Formula & Symmetry & Functional & Volume [Å³ per atom] \\
\hline
Ag1 As1 F6 & R$\bar{3}$, no. 148 & r²SCAN+U & 14.0 \\